{"formula": "InGaZnO4 (amorphous)", "case": "Zn atom (bonded to 4 O at 1.91 to 2.02 Å), defect-free quenched configuration #2", "xc": "LAK on r²SCAN geometries", "remark": "such values missed their lab check; a learned potential made the glass", "⁶⁷Zn quadrupole coupling constant (C_Q) [MHz]": 21.8}
{"formula": "wurtzite Ga0.75Sc0.25N doped with 16.7% Lu on the cation sites", "case": "σ = 0, Ga28Sc12Lu8N48 SQS (one configuration), lowest path found for P reversal of 48 f.u., no constraint on the path", "xc": "HSE06 on r²SCAN+rVV10 geometries", "remark": "not checked against measurements", "polarization reversal barrier [meV per formula unit]": 63.3}
{"formula": "β-Si3N4", "sg": "P63/m", "case": "interstitial Sn, in the lowest form on its migration path", "xc": "r²SCAN", "remark": "not checked against measurements", "V_rel (q = 0) [Å³]": 7.9}
{"formula": "gas-phase reaction TiCl4(AsH3) → TiCl4 + AsH3", "xc": "PBE0-D3(BJ)", "R(Ti-As_LG) in the reactant, LG = leaving group [Å]": 2.856, "total WMBO to the leaving ligand": 0.31, "relaxed force constant of the dissociating bond [N/m]": 25, "net Bader charge on the leaving group in the reactant [e]": 0.12, "electronic dissociation energy with fragments kept at their geometries in the reactant [kJ mol⁻¹]": 50}
{"formula": "a-SiCN:H with 21 at.% H (modeled as Si46N32C26H28)", "case": "reaction Si-N + H2O → Si-OH + H-N of one molecule with one Si-N bond, one representative scissile bond of 1.81 Å making angles of 113° and 121° at N, first shells: 3 N and 1 C around the attacked Si, 3 Si around the leaving N", "xc": "transition-state theory on r²SCAN+rVV10", "remark": "not checked against measurements; the glass is a bond-switching model; other bonds change too; this glass's gap and easiest reactions may be those of defects; the highest of 2 saddles; rough, as the saddle's unstable mode wasn't resolved; no tunnelling or back reaction", "lg k at 400 °C (rate constant k in s⁻¹, reactant molecule already beside the bond)": -1.8, "log10 of the rate in s⁻¹, normalized per bond, at the equilibrium gas loading for 1 bar and 400 °C": -7.7, "lg k at 900 °C (rate constant k in s⁻¹, reactant molecule already beside the bond)": 4.3, "log10 of the rate in s⁻¹, normalized per bond, at the equilibrium gas loading for 1 bar and 900 °C": -2.4}
{"formula": "Ti_Mo defect in a free-standing 2H-MoTe2 monolayer", "xc": "dielectric-dependent range-separated hybrid r²SCAN", "preferred charge state when the Fermi level lies at the middle of the band gap [e]": -1, "most positive stable charge state [e]": 1, "lowest accessible stable charge state q [e]": -2}
{"formula": "gaseous WSCl4", "case": "name: tetrachlorosulfidotungsten", "xc": "ωB97X-D3(BJ)", "zero-point energy correction [eV]": 0.204, "lowest harmonic wavenumber ν̃_min [cm-1]": 66, "max. harmonic vib. freq. [cm-1]": 626}
{"formula": "bixbyite In2O3", "sg": "Ia-3", "case": "interstitial F next to interstitial F, charge -1, spin 1/2, about C1 symmetry, nucleus: In with 6 O at 2.12 to 2.26 Å, 2.26 Å from the atom with the most spin", "xc": "DD-PBE0 on HSE06 geometries", "¹¹⁵In nuclear quadrupole coupling constant [MHz]": 115, "spin density integrated over the atom's Voronoi cell [electrons]": -0.003}
{"formula": "gas-phase dissociation ZnEt(OEt)⁻ → Zn(OEt) + C2H5⁻", "xc": "ωB97M-V//ωB97X-D3(BJ)", "remark": "not checked against measurements; the ion is at best metastable", "ΔE_diss(0 K) [eV]": 3.09}
{"formula": "antipolar Pbca-ZrO2 with 6.25% of the host cations replaced by yttrium and 1.56% of the oxygen sites left vacant to compensate", "case": "lattice-matched to the polar phase's (001) plane under -1% biaxial strain, own minimum-energy orientation, cation disorder from a single Zr30Y2O63 SQS", "xc": "HSE06 on r²SCAN+rVV10 geometries", "remark": "not checked against measurements", "ΔE vs. polar Pca21 film [meV per formula unit]": -7.7}
{"formula": "aluminum-doped HfO2 in the polar Pca2_1 phase, Al on 6.25% of cation sites with compensating V_O on 1.56% of O sites", "case": "(111) film, in-plane biaxial strain +1%, a single quasi-random Hf30Al2O63 configuration", "xc": "GGA-PBEsol", "remark": "not checked against measurements", "calculated band-gap energy (counting any defect levels) [eV]": 3.73}
{"formula": "I41/amd TiO2 (anatase) as a freestanding (001) slab 6 cation layers thick", "case": "before adsorption", "xc": "r²SCAN+rVV10", "remark": "not checked against measurements", "bond length averaged over cation layer 1 as counted from each of the two surfaces [Å]": 1.879, "bond length averaged over cation layer 2 as counted from each of the two surfaces [Å]": 1.943, "bond length averaged over cation layer 3 as counted from each of the two surfaces [Å]": 1.944}
{"formula": "H2(ads) on Ru(10-15) with an initial EtCp coverage of 2.4 per nm²", "case": "lateral cell area: 1.69 nm²", "xc": "rev-vdW-DF2", "remark": "this method missed its lab check on clean surfaces; it may split as it lands", "adsorbate binding energy (negative = attractive) [eV]": -0.28}
{"formula": "interstitial H near the interface of Si4O5N2 on Si(001)", "case": "0.9 Å into the Si from interface 1, bonded to 1 N at charge +1, bonded to 1 Si at charge -1", "xc": "TASK", "remark": "one site in one model; a lower state of another sort isn't counted; its depth differs with its charge; the same calculation in HSE06 missed its lab check", "effective Hubbard correlation energy U of the defect at charge 0 [eV]": -1.07}
{"formula": "elementary step SiH3N(CH3)2* → N(CH3)2* + SiH3* on the Ru/Si-terminated (110) surface of RuSi in the CsCl structure type", "xc": "harmonic transition-state theory on r²SCAN+rVV10//rev-vdW-DF2", "remark": "the same calculation in rev-vdW-DF2 missed its lab check on barriers; the saddle has no imaginary mode on a rigid slab; it probably has a faster way to split", "decadic logarithm of the forward rate coefficient in s⁻¹ at 200 °C": 1.6, "decadic logarithm of the forward rate coefficient in s⁻¹ at 300 °C": 3.6, "decadic logarithm of the forward rate coefficient in s⁻¹ at 400 °C": 5.1, "log10 of the reverse rate coefficient in s⁻¹ per surface site at 300 °C, for unit coverages of the reacting species": 9.2, "base-10 logarithm of the reactive sticking coefficient at 300 °C": 0.0}
{"formula": "amorphous Al2O3 with 7.2 OH per 100 Å² of surface", "case": "reaction [C5H7O2]* + Hf(NMe2)4 → NMe2* + [C5H7O2]Hf(NMe2)3* (Hf(NMe2)4 = tetrakis(dimethylamido)hafnium) at a full inhibitor layer of acetylacetone (enol) (bound by Hacac + OH* → C5H7O2* + H2O; 3.6 per nm²), 1.11 nm² slab cell, gas phase at 10 Pa", "xc": "transition-state theory on r²SCAN+rVV10", "remark": "not checked against measurements; a higher saddle may lie on the way; from a constrained structure, not a true saddle; one patch of a glass that a learned potential made; the slab has a lower form; with estimated vibrations", "log10(ν / s⁻¹) of the reaction out of the adsorbed state at 250 °C": 13.1, "log10 of the rate constant from the adsorbed state in s⁻¹ at 250 °C": -1.7}